Simulation summary

Task: estimate the rMS-RPBEl result for Ruddlesden–Popper NaPrTiO4.
Answer: density of states within about 0.4 eV of the Fermi level 0.462 states/eV per atom, spin polarisation near the Fermi level 99.23 % and largest spin moment on one atom 1.882 μB

Q: What does MN12-L give for GeSiC in No. 164?
A: The density of states within about 0.4 eV of the Fermi level is 0.085 states/eV per atom.

Q: What does MS-B86bl give for 1T-zirconium(IV) telluride?
A: The density of states within about 0.4 eV of the Fermi level is 0.301 states/eV per atom.

Q: What does r²SCAN give for Cu substituting for Ag in BeAg2SnTe4 in No. 121 (substitution level 1/8) (remark: doubtful: the average over energy may be far from the value at the Fermi level itself, and can even change the other way)?
A: The density of states within about 0.4 eV of the Fermi level is 0.186 states/eV per atom.